formula & symmetry & system & method & remark & result \\
\hline
CsKLiInCl6 & P3m1 & - & r2SCAN+D3(BJ)-ATM & - & directional harmonic mean hole mass ⟨1/m_h*⟩⁻¹ 1.720 m0; max. Γ phonon freq. (computed cell) 353.2 cm-1 \\
PbCd4Se5 & I-4 & - & HSE06 & - & formation energy per atom -0.68 eV per atom \\
Ba2AlNbO6 & Fm-3m & +2% uniaxial deformation along [111] & HSE06 & - & computed direct gap E_g,dir 4.375 eV \\
NaRhF6 & R-3 & - & r²SCAN & - & V/N 14.0 A^3/atom \\
Fe2AlSi2 & P-3m1 & - & GGA-PBEsol & - & C33 458.7 GPa; C44 58.21 GPa; isotropic Poisson ratio (VRH) 0.298; longitudinal sound speed in the polycrystalline material 7.676 km s⁻¹; polycrystalline shear wave velocity 4.120 km s⁻¹; Debye temperature from elastic wave velocities 594.8 K \\
Cd2Zn2SeTe3 & P-4m2 & - & r²SCAN & without LO-TO splitting & top zone-centre optical mode 193 cm-1 \\
YAlF6 & Fm-3m & ε_biax = +1.5% in the (001) plane & PET-OMat-S (machine-learned potential) & - & E(ε) − E(0) 5.495 meV/atom; avg. in-plane stress (+ = tension) 3.491 GPa \\
WNi2 & Immm & +2% biaxial strain in the (001) plane & r²SCAN & - & near-Fermi-level density of states (DOS, window half-width ≈ 0.2 eV) 0.581 states/eV per atom; mean Fermi velocity ⟨v_F⟩ 4.401 10⁵ m/s; E(ε) − E(0) 15.39 meV/atom; avg. in-plane stress (+ = tension) 9.877 GPa \\